Calculated properties

Q: What does r²SCAN give for Sc2CoBe2 (Immm)?
A: The density is 3.92 g/cm³, the energy above competing phases is 34 meV/atom, the cohesive energy is 4.26 eV/atom and the states at Fermi level is 0.57 per eV per atom.

Q: What does r²SCAN give for CaMgRhH5 (P42mc)?
A: The density is 3.41 g/cm³, the energy above competing phases is 31 meV/atom and the cohesive energy is 3.12 eV/atom.

Task: estimate the r²SCAN+U result for Rb2CrBr2Cl2 (Cmce).
Answer: density 3.43 g/cm³ and energy above competing phases -15 meV/atom

Task: estimate the r²SCAN result for La2GaGe2 (Cmcm).
Answer: density 6.56 g/cm³, cohesive energy 4.54 eV/atom and states at Fermi level 0.42 per eV per atom

Q: What does r²SCAN+rVV10 give for Li4Cu2S3 (Fmmm)?
A: The density is 2.89 g/cm³, the energy above competing phases is 42 meV/atom and the cohesive energy is 3.70 eV/atom.

Task: estimate the GGA-PBE result for W3As2O12 (P31m).
Answer: density 5.42 g/cm³, energy above competing phases 23 meV/atom and cohesive energy 5.90 eV/atom

Q: What does r²SCAN give for Sc4Hf3Os5 (P4/mmm)?
A: The density is 12.50 g/cm³, the energy above competing phases is 19 meV/atom, the cohesive energy is 6.91 eV/atom and the states at Fermi level is 0.13 per eV per atom.

Q: What does r²SCAN+U give for Na7Fe2O2F9 (C2/m)?
A: The density is 2.91 g/cm³ and the energy above competing phases is 117 meV/atom.

Q: What does r²SCAN give for K2PtTe (Cmcm)?
A: The density is 5.39 g/cm³ and the cohesive energy is 3.18 eV/atom.

Q: What does r²SCAN give for Li4CdO3 (Cm)?
A: The density is 3.90 g/cm³, the energy above competing phases is 63 meV/atom and the cohesive energy is 3.73 eV/atom.

Task: estimate the r²SCAN result for La6Co13Sn (I4/mcm).
Answer: density 7.50 g/cm³, energy above competing phases 11 meV/atom, cohesive energy 4.55 eV/atom and states at Fermi level 0.62 per eV per atom

Task: estimate the r²SCAN result for ZnSi4P4Br2 (R-3m).
Answer: density 3.07 g/cm³, energy above competing phases 44 meV/atom and cohesive energy 3.68 eV/atom

Task: estimate the r²SCAN+rVV10 result for Tl2AgTaS4 (C2).
Answer: density 6.47 g/cm³, energy above competing phases 26 meV/atom and cohesive energy 4.26 eV/atom

Q: What does GGA-PBE give for Rb2LuCl5 (Fddd)?
A: The density is 2.67 g/cm³, the energy above competing phases is 51 meV/atom and the cohesive energy is 3.75 eV/atom.

Task: estimate the r²SCAN result for Ba2TbVO6 (Fm-3m).
Answer: density 6.80 g/cm³ and energy above competing phases 103 meV/atom

Q: What does r²SCAN+U give for CoUO4 (Imma)?
A: The density is 8.10 g/cm³ and the energy above competing phases is 5 meV/atom.

Q: What does GGA-PBE give for CsSrBrCl2 (Pnma)?
A: The density is 3.33 g/cm³, the energy above competing phases is 20 meV/atom and the cohesive energy is 3.54 eV/atom.

Task: estimate the r²SCAN result for Mg2Mn2NiAs3 (P63/mmc).
Answer: density 5.08 g/cm³, cohesive energy 3.38 eV/atom and states at Fermi level 0.33 per eV per atom

Q: What does r²SCAN give for BaTeO3 (P21/m)?
A: The density is 5.54 g/cm³, the energy above competing phases is -27 meV/atom and the cohesive energy is 4.66 eV/atom.

Q: What does r²SCAN give for SrRh2Ge2 (P4/nmm)?
A: The density is 7.78 g/cm³, the energy above competing phases is 88 meV/atom, the cohesive energy is 4.85 eV/atom and the states at Fermi level is 0.45 per eV per atom.

Q: What does r²SCAN+rVV10 give for Ta2NS2 (P-3m1)?
A: The density is 9.15 g/cm³, the energy above competing phases is 105 meV/atom, the cohesive energy is 6.73 eV/atom and the states at Fermi level is 0.28 per eV per atom.

Q: What does r²SCAN give for KLiZrF6 (P4/nmm)?
A: The density is 3.09 g/cm³, the energy above competing phases is 31 meV/atom and the cohesive energy is 5.15 eV/atom.

Q: What does r²SCAN give for Mg2NiH4 (Fd-3m) (no spin)?
A: The density is 2.89 g/cm³, the cohesive energy is 2.43 eV/atom and the states at Fermi level is 0.26 per eV per atom.
In experiments on Mg2NiH4 (C2/c), the density is 2.685 g/cm³.

Task: estimate the r²SCAN+rVV10 result for CsSrSbSe4 (P21).
Answer: density 4.48 g/cm³, energy above competing phases 16 meV/atom and cohesive energy 3.49 eV/atom

Task: estimate the r²SCAN result for Pd15P2 (R-3).
Answer: density 10.83 g/cm³, energy above competing phases 3 meV/atom, cohesive energy 4.29 eV/atom and states at Fermi level 0.35 per eV per atom

Task: estimate the r²SCAN+rVV10 result for Cs2CoCrS4 (Fddd).
Answer: density 3.72 g/cm³, energy above competing phases 0 meV/atom and cohesive energy 3.89 eV/atom

Q: What does r²SCAN give for TiIrO4 (Pmmm)?
A: The density is 7.98 g/cm³, the energy above competing phases is 39 meV/atom, the cohesive energy is 5.96 eV/atom and the states at Fermi level is 0.17 per eV per atom.

Task: estimate the r²SCAN result for TiMnCuBe3 (P63mc).
Answer: density 5.00 g/cm³, energy above competing phases 9 meV/atom, cohesive energy 4.10 eV/atom and states at Fermi level 0.61 per eV per atom

Q: What does PBE+U give for Sr2FeOsO6 (P-1)?
A: The density is 6.55 g/cm³.

Q: What does r²SCAN give for Na5Ni6As6 (Cmm2)?
A: The density is 4.79 g/cm³, the energy above competing phases is 36 meV/atom, the cohesive energy is 3.36 eV/atom and the states at Fermi level is 0.68 per eV per atom.

Task: estimate the r²SCAN result for Ca13Ni2Pb2 (I4/mmm).
Answer: density 3.21 g/cm³, energy above competing phases 92 meV/atom, cohesive energy 2.65 eV/atom and states at Fermi level 0.69 per eV per atom

Q: What does r²SCAN+U+rVV10 give for Fe4Br7F3 (P1)?
A: The density is 4.19 g/cm³ and the energy above competing phases is 38 meV/atom.